DFT results

MoOsB3 in P6_3mc, #186 by r2SCAN => shear modulus of elasticity 227 GPa, Young's modulus 550 GPa
Ca4ZnSi7 in C2, #5 by r2SCAN => shear modulus of elasticity 46 GPa, Young's modulus 112 GPa
KCuIn2O4 in P-3m1, #164 by r2SCAN+U => shear modulus of elasticity 43 GPa, Young's modulus 114 GPa
GeSe in R-3m, #166 by r2SCAN+rVV10 => shear modulus of elasticity 22 GPa, Young's modulus 55 GPa
NaCa2GdFe4Ti8O24 in Pm, #6 by r2SCAN+U => shear modulus of elasticity 82 GPa, Young's modulus 211 GPa
Bi5V3O15 in P1, #1 by r2SCAN+U => shear modulus of elasticity 34 GPa, Young's modulus 85 GPa
Y11Fe12C18 in Pmm2, #25 by r2SCAN => shear modulus of elasticity 86 GPa, Young's modulus 217 GPa
BiNiO4 in I4_1md, #109 by r2SCAN+U => shear modulus of elasticity 57 GPa, Young's modulus 151 GPa
MnPd2 in Immm, #71 by r2SCAN => shear modulus of elasticity 52 GPa, Young's modulus 140 GPa
Sb2SeS2 in R3m, #160 by r2SCAN+rVV10 => shear modulus of elasticity 22 GPa, Young's modulus 56 GPa
CaHfN2 in R-3m, #166 by r2SCAN+rVV10 => shear modulus of elasticity 144 GPa, Young's modulus 344 GPa
Cu4Pb3Ge in I4/mmm, #139 by r2SCAN => shear modulus of elasticity 18 GPa, Young's modulus 49 GPa
Zn3NF3 in Pm-3m, #221 by r2SCAN => shear modulus of elasticity 60 GPa, Young's modulus 159 GPa
Sc3Zr2N5 in I4/mmm, #139 by r2SCAN+rVV10 => shear modulus of elasticity 181 GPa, Young's modulus 434 GPa
TiVTc2 in P4/mmm, #123 by r2SCAN => shear modulus of elasticity 102 GPa, Young's modulus 269 GPa
Rb4Pd in P-3m1 by r2SCAN => shear modulus of elasticity 2 GPa, Young's modulus 4 GPa